First-principles data

Calculations on an adsorbed Cu monomer on the p(2×2) buckled-dimer phase of clean Si(100) with r2SCAN+rVV10 yield an adatom–Si bond length (shortest) at the lowest-barrier diffusion transition state of 2.25 Å, a saddle-point height over the outermost atom of the clean surface, lowest-energy hopping path of 1.34 Å, a net Bader charge at the saddle point of the lowest-energy hopping path of -0.05 e and an adatom local spin magnetic moment, magnitude, by Hirshfeld analysis at the saddle of the minimum-barrier hop of 0.19 μB.
With r2SCAN+rVV10, we obtain for Mo/NiSi(010) (single adatom, clean surface, Pnma setting with b shortest) (remark: the thin slab distorts; the surface is metastable, as it has a lower form) an adatom–Si bond length (shortest) at the lowest-barrier diffusion transition state of 2.38 Å, a saddle-point height over the outermost atom of the clean surface, lowest-energy hopping path of 1.52 Å, a net Bader charge at the saddle point of the lowest-energy hopping path of 0.29 e and an adatom local spin magnetic moment, magnitude, by Hirshfeld analysis at the saddle of the minimum-barrier hop of 3.14 μB.
With r2SCAN+rVV10, we obtain for a single Mo adatom on the Cu_0.75Si_0.25 top layer of Cu(100) (remark: the adatom is metastable, as it's lower once it enters or rearranges the surface; functionals disagree on its spin; the added element's arrangement is assumed) a minimum adatom–Si distance in the ground-state adsorption geometry of 2.46 Å, a vertical distance above the outermost atom of the clean surface, at the minimum-energy site of 1.77 Å, a Bader charge at the lowest-energy site of 0.32 e and an adatom local spin magnetic moment, magnitude, by Hirshfeld analysis at the energetically most favourable site of 3.62 μB.
With r2SCAN+rVV10, we obtain for a single Cu adatom on Mo(110) with Si in a quarter of its top layer (remark: the added element's arrangement is assumed) a minimum adatom–Si distance in the ground-state adsorption geometry of 2.28 Å, a vertical distance above the outermost atom of the clean surface, at the minimum-energy site of 1.60 Å, a Bader charge at the lowest-energy site of -0.32 e and an adatom local spin magnetic moment, magnitude, by Hirshfeld analysis at the energetically most favourable site of 0.00 μB.